First-principles data

bare α-Al2O3(0001) slab, ordered monolayer of the thiol C8H18S (R-SH → RS* + H*, R = octyl, H* on a surface anion), 3.41 molecules per nm², 2 per cell; BEEF-vdW on rev-vdW-DF2 geometries (remark: not checked against measurements); average reaction energy per adsorbate (uncoated surface and gas as reference, negative = favourable): -1.73 eV
GaEt3 adsorbed on fluorinated monoclinic HfO2(-111), with 18.3 F per nm², coverage 0.76 per nm², intact; HSE06-D3//r2SCAN+rVV10 (remark: not checked against measurements; the surface is metastable, as it has a lower form); E_ads (negative for stable adsorption): -0.87 eV
amorphous InGaZnO4 bearing 6.9 OH per nm², with adsorbed HBr, coverage 0.86 per nm², reacted: split into Br (on Ga) and H (on O), 1 Br-H bond opened; rev-vdW-DF2//r2SCAN+rVV10 (remark: not checked against measurements; one small patch, and a learned potential made the glass; the surface is metastable, as it has a lower form; other products may be lower); reactive adsorption energy relative to the gas-phase molecule (negative = exothermic): -1.90 eV
cubic aluminium arsenide, arsenic vacancy adjacent to an interstitial hydrogen atom, in its lowest form at each charge; DFT-r2SCAN (remark: not checked against measurements); lowest eigenvalue of the elastic dipole tensor in charge state +2, with the Fermi level at the VBM (positive for lattice expansion): 2.7 eV; middle principal elastic dipole moment at charge +2, Fermi level at VBM (sign convention: positive expands the crystal): 4.2 eV; highest elastic dipole principal value for the defect with charge +2, Fermi level at the top of the valence band (expansion positive): 4.2 eV
Ta(HCl)(NH)Cl* dissociation into Ta(NH)Cl* + HCl* on the nitrogen-terminated (10-11) surface of ε-TaN; rev-vdW-DF2 (remark: this method missed its lab check; only an estimate, as no saddle converged; a reactant or product has no intact minimum); E_TS − E_IS, with the adsorbed reactant as initial state: 0.36 eV
single gas-phase pair of neutral Ca and Pb atoms, lowest electronic state found, relative to the separate atoms; scalar-relativistic MP2 (remark: not checked against measurements); interatomic potential energy U(r) at r = 0.45 Å: 3084.0 eV; interatomic potential energy U(r) at r = 0.5 Å: 2254.0 eV; interatomic potential energy U(r) at r = 0.6 Å: 1284.8 eV; interatomic potential energy U(r) at r = 0.7 Å: 754.4 eV; interatomic potential energy U(r) at r = 0.8 Å: 460.1 eV; interatomic potential energy U(r) at r = 0.9 Å: 293.5 eV
clean (0001) facet of Ru, reaction [C2H3O2]* + MoCl5 → Cl* + [C2H3O2]MoCl4* at a full inhibitor layer of acetic acid (bound by AcOH → C2H3O2* + ½ H2; 7.6 per nm²), 1.57 nm² cell; r2SCAN+rVV10 (remark: not checked against measurements); transition-state energy relative to the separated reactants: 0.67 eV; energy of the adsorbed products relative to the separated reactants: -0.23 eV
hydroxylated monoclinic ZrO2(-111), with 4.5 bridging OH per nm², HfCl4 adsorbed on a full inhibitor layer of (dimethylamino)trimethylsilane (bound by SiMe3(NMe2) + H* → SiC3H9* + C2H7N; 3.0 per nm²), 1.33 nm² cell; r2SCAN+rVV10; minimum interatomic distance between Hf of the adsorbed molecule and H of the inhibitor layer: 3.10 Å; vertical distance of the precursor's Hf above the undisturbed layer's highest heavy atom: 2.8 Å; sum of the Bader net atomic charges over the adsorbed molecule: 0.00 e
one added water molecule (whole or as two hydroxyls) in amorphous In-Ga oxide (In:Ga = 2:1), at a site beside a void where it rests at charge 0 as two hydroxyls, with O bonded to Ga at 1.91 Å, In at 2.25 Å, and O bonded to In at 2.09 Å, In at 2.13 Å, Fermi level at the conduction band minimum, against water vapour; DFT-r2SCAN (remark: a learned potential made the glass; not checked against measurements, and a related check on crystals missed; without dispersion; one site in one model); formation energy of the defect in the 0 charge state: -1.33 eV
the bcc Mo(110) / 28.4 O atoms per nm² / fcc Cu(111) junction, listed from the bottom up, matched at 11:14 surface cells, strained by up to 1.7%, each crystal's close-packed rows turned from the last one's by 4°; PBEsol + Landauer transport (remark: the same calculation in r2SCAN missed its lab check on sharp joins of pure metals; an idealized interface; its magnetic state is unsure); spin-up resistance-area product: 9.60 fΩ m²; spin-down channel area-specific resistance: 8.94 fΩ m²
clean (110) facet of Mo, reaction Ti(NMe2)4 → C8H23N4Ti* + H* (by C-H scission; Ti(NMe2)4 = tetrakis(dimethylamido)titanium), 1.12 nm² cell, gas at 10 Pa; transition-state theory on optB88-vdW//r2SCAN+rVV10 (remark: r2SCAN+rVV10 missed its lab check on sticking probabilities); Arrhenius activation energy for reaction from the adsorbed state (250 °C): 0.34 eV; log k (base 10, k in s⁻¹) for the surface reaction from the adsorbed state at 250 °C: 9.9; log10 k_r (reverse reaction, k_r in s⁻¹) at 250 °C: 1.4; log10 of the probability of reaction per gas-surface collision at 250 °C: 0.0
TiCl4 adsorption on GaAs(110) bearing Ga–OH and As–H terminations, one per top atom, coverage 0.74 per nm², reacted: split into TiOCl3 (with O from the surface, unbound) and Cl (on Ga), 1 Ti-Cl bond opened; r2SCAN+rVV10 (remark: not checked against measurements; the surface is metastable, as it has a lower form; other products may be lower); reactive adsorption energy relative to the gas-phase molecule (negative = exothermic): -1.81 eV
atomic S adsorbed on TiN(111), with a full layer of NH in the places of the next N, coverage 1.08 per nm²; r2SCAN+rVV10 (remark: an idealized termination; a bond of the surface opens); E_def,surf: 3.02 eV; interaction energy (E_int) of the distorted fragments, adsorbate and surface: -6.22 eV; E_ads,nl (nonlocal dispersion part of the adsorption energy): -0.01 eV; change in zero-point energy upon adsorption: 0.04 eV; highest harmonic wavenumber of the adsorbate: 558 1/cm
α-cristobalite SiO2(101) with 4.9 single silanols per nm², C atom (in C4H10Al; bonded to 2 H, C and Al; C-C 1.54 Å, C-Al 1.96 Å) of the adsorbed product of the step O-H* + AlEt3 → O-AlEt2* + C2H6, coverage 0.61 per nm²; r2SCAN on r2SCAN+rVV10 geometries (remark: the product may have lower forms); ground-state Bader charge of C: -0.63 e; Q_Bader of C (final state, incl. core-hole charge): -1.30 e; change in adsorbate Bader electron population from the ground state to the core-hole state (overestimates electron transfer): 0.08
gas-phase reaction GeH(NMe2)3 → GeH(NMe2)2 + NMe2; a collision-limit estimate on r2SCAN-D4//PBE0-D3(BJ) (remark: not checked against measurements); log10 of the upper limit to the high-pressure-limit rate constant (s⁻¹) at 200 °C: -8.6; log10 of the upper limit to the high-pressure-limit rate constant (s⁻¹) at 300 °C: -3.5; log10 of the upper limit to the high-pressure-limit rate constant (s⁻¹) at 400 °C: 0.0
tetragonal strontium titanium trioxide, aluminum on the titanium site, charge 0, spin 1/2, about C1 symmetry, nucleus: O with 2 Ti at 1.95 to 2.01 Å and 2 Sr at 2.64 to 2.65 Å, 2.72 Å from the atom with the most spin; DD-PBE0 on HSE06 geometries (remark: this charge is never the stable one; some of the distortion may be the host's own); ¹⁷O hyperfine coupling (A_xx + A_yy + A_zz)/3: -8.07 MHz; anisotropic ¹⁷O hyperfine coupling constant b (A∥ = a + 2b): -12.8 MHz; nuclear quadrupole coupling constant of ¹⁷O: -1.65 MHz; N↑ − N↓ in the atom's Voronoi cell: 0.076 electrons
ZrI4 (space group C2/c); RPBE//rev-vdW-DF2 (remark: not checked against measurements; has imaginary modes); G_f at 200 °C vs. solid Zr and I2 gas at 1 bar (harmonic): -0.620 eV/atom; G_f at 300 °C vs. solid Zr and I2 gas at 1 bar (harmonic): -0.559 eV/atom; G_f at 400 °C vs. solid Zr and I2 gas at 1 bar (harmonic): -0.500 eV/atom
Al-doped Σ3 (112)[1-10] symmetric tilt grain boundary of fcc Cu, substituting for Cu, 3.19 solute atoms per nm²; LAK + Landauer transport (remark: the same calculation in r2SCAN missed its lab check on pure metals' clean boundaries; may not be converged); excess specific resistance relative to the clean boundary: 0.080 fΩ m²; area-specific resistance: 0.190 fΩ m²; mean probability of electron backscattering at the interface: 17.6 %; ballistic Landauer conductance per unit area: 0.9272 ×10¹⁵ S/m²
gaseous WCl5(NHMe2)⁻, triplet, anion of: pentachloro(dimethylamine)tungsten; ωB97X-D3(BJ); maximum Hirshfeld spin population ρ_s(Cl): 0.10; Hirshfeld spin population on the dimethylamine ligand: 0.04
CH3CHCH2(ads) on Mo3Si(110) with Si termination; detailed balance with unit sticking on optB88-vdW//rev-vdW-DF2 (remark: the same calculation in rev-vdW-DF2 missed its lab check on binding energies); common logarithm of the desorption rate coefficient k_des in s⁻¹ at 200 °C: 10.4; common logarithm of the desorption rate coefficient k_des in s⁻¹ at 300 °C: 11.6; common logarithm of the desorption rate coefficient k_des in s⁻¹ at 400 °C: 12.4
anatase (TiO2)_16 containing 1 substitutional Sn at Ti positions, stress-free, space group P-4m2, the ideal anatase cell's axes a ≤ b; DFT (LDA) (remark: the same calculation in PBEsol on the r2SCAN+rVV10 structure missed its lab check); ε_∞,aa: 6.62; b-axis optical permittivity: 6.62; clamped-ion dielectric constant in the c direction: 6.10
Sb-doped wurtzite AlN with Sb on 16.7% of cation sites, stress-free, one quasi-random Al40Sb8N48 cell; DFT-PBEsol (remark: the same calculation in r2SCAN+rVV10 missed its lab check; the gap is narrow, which makes responses unsure); kt2 (electromechanical coupling): 1.6 %
C in place of O with additional F near the interface of amorphous SiO2 atop amorphous InGaZnO4 in model 2, 2.0 Å into the amorphous InGaZnO4 from interface 1; TASK (remark: one site in one model; a metastable level in HSE06; the glass itself may hold the carrier; includes a wider rearrangement of the stack; the same calculation in HSE06 missed its lab check); E(+3/+2) − E_V, with E_V of amorphous InGaZnO4: 2.40 eV
rock-salt TaC (space group Fm-3m), Si on Ta's site; DFT-r2SCAN (remark: not checked against measurements); triply degenerate eigenvalue of the elastic dipole tensor (> 0 for dilatation of the crystal): -7.2 eV